formula & space group & system & functional & remark & result \\
\hline
Bi$_{2}$BaO$_{6}$ & P$\bar{3}$1m, #162 & n-type carriers & HSE06 + spin-orbit coupling & - & S at carrier concentration 1e+18 cm⁻³ and T = 300 K -395 uV/K; S at carrier concentration 1e+19 cm⁻³ and T = 300 K -205 uV/K; S at carrier concentration 1e+20 cm⁻³ and T = 300 K -66 uV/K \\
ThBaBr$_{6}$ & Pmma, #51 & - & r²SCAN+rVV10 & - & isochoric specific heat capacity (298 K) 0.230 J/g·K \\
W$_{2}$ZnLa$_{2}$Ba$_{2}$O$_{12}$ & R$\bar{3}$, #148 & T/K = 300 & r²SCAN & - & grain-interior phonon thermal conductivity parallel to a at 100 nm grain size 2.1 W/(m K); phonon thermal conductivity in the b direction inside one 100 nm grain 2.1 W/(m K); lattice contribution to the thermal conductivity along c within one grain of size 100 nm 1.4 W/(m K) \\
RbEuO2 & R-3m & - & r²SCAN & - & first-neighbor distance r(Eu–O) 2.37 Å; first-neighbor distance r(Rb–O) 2.94 Å \\
HfY$_{2}$O$_{5}$ & Pnma, #62 & T/K = 300 & r²SCAN & - & median phonon mean free path for heat conduction 47 nm; median speed of heat-carrying phonons 2.9 km/s; median heat-carrier lifetime 16 ps \\
Gd2S3-type yttrium sesquioxide & Pnma, #62 & n-type carriers & r²SCAN + spin-orbit coupling & - & largest ratio of power factor to scattering time at 300 K 3.5 ×10¹⁰ W/(m K² s); largest ratio of power factor to scattering time at 600 K 9.6 ×10¹⁰ W/(m K² s); largest ratio of power factor to scattering time at 900 K 16 ×10¹⁰ W/(m K² s) \\
La$_{2}$GeS$_{5}$ & P2$_{1}$/c, #14 & - & r²SCAN & - & static relative permittivity 15.6 \\
Zr2Ge & P-62m & - & r²SCAN & - & percentage change in lattice constant a for a volume change of 1% 0.30; per cent change in c-axis length for a unit-cell volume change of 1 per cent 0.41 \\
GeAsSe & Pnna, #52 & n-type carriers & r²SCAN + spin-orbit coupling & - & S at carrier concentration 1e+18 cm⁻³ and T = 300 K -531 uV/K; S at carrier concentration 1e+19 cm⁻³ and T = 300 K -336 uV/K; S at carrier concentration 1e+20 cm⁻³ and T = 300 K -167 uV/K; S at carrier concentration 1e+21 cm⁻³ and T = 300 K -56 uV/K \\
Cu$_{2}$BaGeSeS$_{3}$ & P1, #1 & holes & r²SCAN + spin-orbit coupling & The undoped crystal's own electrons and holes change the coefficient by 10 μV/K or more up to 10¹⁸ per cm³ at 900 K, and the second set's often at heavier doping and lower temperature too. Those values hang on the gap, and on giving electrons and holes the same relaxation time. r2SCAN usually makes a gap too narrow. HSE06 gives these bands a gap of 1.60 eV & largest ratio of power factor to scattering time at 300 K 3.5 ×10¹⁰ W/(m K² s); largest ratio of power factor to scattering time at 600 K 9.2 ×10¹⁰ W/(m K² s); largest ratio of power factor to scattering time at 900 K 15 ×10¹⁰ W/(m K² s) \\
tetragonal BiOI & P4/nmm & - & HSE06 & - & optical permittivity ε$_{opt}$ 6.72; n 2.59; birefringence 0.416; sub-gap reflectivity R 0.196; electronic polarizability 11.5 Å³ per formula unit \\
Mo$_{3}$Te$_{2}$S$_{4}$ & P3m1, #156 & n-type carriers & r²SCAN + spin-orbit coupling & The undoped crystal's own electrons and holes change the coefficient by 10 μV/K or more up to 10²⁰ per cm³ at 300 K, up to 10²⁰ at 600 K and up to 10²¹ at 900 K, and the second set's often at heavier doping and lower temperature too. Those values, of which some even have their sign reversed, hang on the overlap, and on giving electrons and holes the same relaxation time. r2SCAN can close a real gap. HSE06 gives these bands no gap & S at carrier concentration 1e+18 cm⁻³ and T = 900 K -9 uV/K; S at carrier concentration 1e+19 cm⁻³ and T = 900 K -10 uV/K; S at carrier concentration 1e+20 cm⁻³ and T = 900 K -18 uV/K; S at carrier concentration 1e+21 cm⁻³ and T = 900 K -54 uV/K \\
AgAuGa2Te4 & I-4 & at 300 K & r²SCAN+rVV10 & - & median phonon mean free path for heat conduction 6.8 nm; median speed of heat-carrying phonons 1.3 km/s; median heat-carrier lifetime 5.4 ps \\
Sc$_{2}$Ca$_{2}$Si$_{2}$O & I4/mmm, #139 & T/K = 600 & r²SCAN & - & median group velocity of heat-carrying phonons along the direction of lowest thermal conductivity 2.7 km/s; median phonon scattering time for heat-carrying modes in the direction of poorest heat conduction 8.5 ps \\
Cr$_{4}$ZnCuSe$_{8}$ & F$\bar{4}$3m, #216 & T/K = 600 & r²SCAN & - & 50% thermal conductivity accumulation frequency at 100 nm grain size 58 cm⁻¹; 90% thermal conductivity accumulation frequency at 100 nm grain size 125 cm⁻¹ \\
ordered Ba$_{0.5}$Sr$_{0.5}$Nb$_{2}$O$_{6}$ & P4/mmm, #123 & n-type carriers & r²SCAN + spin-orbit coupling & - & S at carrier concentration 1e+18 cm⁻³ and T = 900 K -715 uV/K; S at carrier concentration 1e+19 cm⁻³ and T = 900 K -517 uV/K; S at carrier concentration 1e+20 cm⁻³ and T = 900 K -322 uV/K; S at carrier concentration 1e+21 cm⁻³ and T = 900 K -140 uV/K \\
SnCdCu$_{2}$Te$_{2}$S$_{2}$ & Fmm2, #42 & T/K = 300 & r²SCAN+rVV10 & - & a-axis phonon thermal conductivity κ$_{ph}$ 4.2 W/(m K); κ$_{L}$ along b 3.7 W/(m K); lattice thermal conductivity along the c axis 2.5 W/(m K) \\
Y2CSe & R3m & - & r²SCAN & without LO-TO splitting & highest Γ-point phonon frequency 466 cm⁻¹ \\
VCu$_{3}$TeS$_{3}$ & R3m, #160 & - & r²SCAN & - & band center of the strongest IR absorption 444 cm⁻¹; maximum IR mode intensity 341 km/mol; infrared intensity sum 494 km/mol; largest ω$_{LO}$ among the polar modes 451 cm⁻¹ \\
Zn$_{2}$MgN$_{2}$ & P$\bar{3}$m1, #164 & - & r²SCAN & - & band center of the strongest IR absorption 419 cm⁻¹; maximum IR mode intensity 2829 km/mol; infrared intensity sum 4802 km/mol; largest ω$_{LO}$ among the polar modes 611 cm⁻¹ \\
Ba4BiAsO & I4mm & - & r²SCAN & - & powder SHG coefficient 20.9 pm/V; largest second-harmonic generation d coefficient for all-parallel polarisations 43.8 pm/V; Miller's ratio 0.057 pm/V \\
NbY$_{3}$O$_{7}$ & C222$_{1}$, #20 & holes & r²SCAN + spin-orbit coupling & - & (PF/τ)_max (300 K, abs(S) ≥ 100 μV/K) 6.5 ×10¹⁰ W/(m K² s) \\
strontium metaniobate (SrNb$_{2}$O$_{6}$) & C2/m, #12 & - & r²SCAN & - & E$_{form}$ -3.11 eV/atom \\
GeV$_{4}$Te$_{8}$ & F$\bar{4}$3m, #216 & - & r²SCAN+rVV10 & - & abs(m$_{spin}$) on V (SOC) 1.98 μ_B; abs(m$_{spin}$) on Te (SOC) 0.13 μ_B; total spin moment M$_{spin}$ with spin–orbit coupling (SOC) 7.61 μB per formula unit \\